{"formula": "trigonal AlCo2Si2 (0001) surface", "sg": "No. 164", "xc": "the study of adsorption in HSE06 (starting from r2SCAN's structures)", "hydrogen adsorption energy calculated with the HSE06 hybrid functional [eV]": -0.389, "CO adsorption energy (HSE06) [eV]": -1.09, "HSE06 adsorption energy difference E_ads(H) − E_ads(CO) [eV]": 0.71}